{"formula": "orthorhombic HfTiTa2B4", "sg": "Pmm2", "xc": "r²SCAN", "imaginary dielectric function ε_2 (interband only) at 3 eV": 15, "imaginary dielectric function ε_2 (interband only) at 5 eV": 11}
{"formula": "monoclinic Y2InSn", "sg": "P21/m", "xc": "r²SCAN", "imaginary dielectric function ε_2 (interband only) at 3 eV": 12, "imaginary dielectric function ε_2 (interband only) at 5 eV": 11}
{"formula": "monoclinic LaRuZn3", "sg": "P21/m", "xc": "r²SCAN", "imaginary dielectric function ε_2 (interband only) at 3 eV": 18, "imaginary dielectric function ε_2 (interband only) at 5 eV": 7.4}
{"formula": "orthorhombic Sc5HfPd6", "sg": "Immm", "xc": "r²SCAN", "imaginary dielectric function ε_2 (interband only) at 3 eV": 4.4, "imaginary dielectric function ε_2 (interband only) at 5 eV": 14}
{"formula": "rhombohedral MgZr2Rh4Zn", "sg": "R-3m", "xc": "r²SCAN", "imaginary dielectric function ε_2 (interband only) at 0.5 eV": 62, "imaginary dielectric function ε_2 (interband only) at 0.75 eV": 64, "imaginary dielectric function ε_2 (interband only) at 1 eV": 56, "imaginary dielectric function ε_2 (interband only) at 1.25 eV": 41, "imaginary dielectric function ε_2 (interband only) at 1.5 eV": 23, "imaginary dielectric function ε_2 (interband only) at 2 eV": 9.7}
{"formula": "cubic Mg3TiPd2", "sg": "Fd-3m", "xc": "r²SCAN", "imaginary dielectric function ε_2 (interband only) at 0.5 eV": 38, "imaginary dielectric function ε_2 (interband only) at 0.75 eV": 39, "imaginary dielectric function ε_2 (interband only) at 1 eV": 35, "imaginary dielectric function ε_2 (interband only) at 1.25 eV": 41, "imaginary dielectric function ε_2 (interband only) at 1.5 eV": 35, "imaginary dielectric function ε_2 (interband only) at 2 eV": 25}
{"formula": "monoclinic Y3Rh7P4", "sg": "C2/m", "xc": "r²SCAN", "imaginary dielectric function ε_2 (interband only) at 3 eV": 13, "imaginary dielectric function ε_2 (interband only) at 5 eV": 7.8}
{"formula": "rhombohedral Li3Pd3Al2", "sg": "R3m", "xc": "r²SCAN", "imaginary dielectric function ε_2 (interband only) at 0.5 eV": 80, "imaginary dielectric function ε_2 (interband only) at 0.75 eV": 54, "imaginary dielectric function ε_2 (interband only) at 1 eV": 39, "imaginary dielectric function ε_2 (interband only) at 1.25 eV": 23, "imaginary dielectric function ε_2 (interband only) at 1.5 eV": 14, "imaginary dielectric function ε_2 (interband only) at 2 eV": 6.2}
{"formula": "orthorhombic Mg2Pd3Hg", "sg": "Cmmm", "xc": "r²SCAN", "imaginary dielectric function ε_2 (interband only) at 3 eV": 7.3, "imaginary dielectric function ε_2 (interband only) at 5 eV": 4.8}
{"formula": "monoclinic Ba2PtIn2", "sg": "C2/m", "xc": "r²SCAN", "imaginary dielectric function ε_2 (interband only) at 0.5 eV": 53, "imaginary dielectric function ε_2 (interband only) at 0.75 eV": 36, "imaginary dielectric function ε_2 (interband only) at 1 eV": 21, "imaginary dielectric function ε_2 (interband only) at 1.25 eV": 17, "imaginary dielectric function ε_2 (interband only) at 1.5 eV": 15, "imaginary dielectric function ε_2 (interband only) at 2 eV": 12}
{"formula": "orthorhombic MgPdPt", "sg": "Pnma", "xc": "r²SCAN", "imaginary dielectric function ε_2 (interband only) at 0.5 eV": 64, "imaginary dielectric function ε_2 (interband only) at 0.75 eV": 44, "imaginary dielectric function ε_2 (interband only) at 1 eV": 33, "imaginary dielectric function ε_2 (interband only) at 1.25 eV": 29, "imaginary dielectric function ε_2 (interband only) at 1.5 eV": 25, "imaginary dielectric function ε_2 (interband only) at 2 eV": 20}
{"formula": "tetragonal TbPd2Si2", "sg": "I4/mmm", "xc": "r²SCAN", "imaginary dielectric function ε_2 (interband only) at 3 eV": 7.5, "imaginary dielectric function ε_2 (interband only) at 5 eV": 6.8}
{"formula": "orthorhombic NbPtGe", "sg": "Pnma", "xc": "r²SCAN", "imaginary dielectric function ε_2 (interband only) at 0.5 eV": 52, "imaginary dielectric function ε_2 (interband only) at 0.75 eV": 28, "imaginary dielectric function ε_2 (interband only) at 1 eV": 25, "imaginary dielectric function ε_2 (interband only) at 1.25 eV": 26, "imaginary dielectric function ε_2 (interband only) at 1.5 eV": 28, "imaginary dielectric function ε_2 (interband only) at 2 eV": 22}
{"formula": "tetragonal Sr2CaMg3", "sg": "P4/mmm", "xc": "r²SCAN", "imaginary dielectric function ε_2 (interband only) at 3 eV": 4.6, "imaginary dielectric function ε_2 (interband only) at 5 eV": 1.6}
{"formula": "rhombohedral Ca4Pd2Pt", "sg": "R-3m", "xc": "r²SCAN", "imaginary dielectric function ε_2 (interband only) at 3 eV": 5.9, "imaginary dielectric function ε_2 (interband only) at 5 eV": 4.5}
{"formula": "tetragonal La2Ir4CuP3", "sg": "P-4m2", "xc": "r²SCAN", "imaginary dielectric function ε_2 (interband only) at 3 eV": 12, "imaginary dielectric function ε_2 (interband only) at 5 eV": 9.4}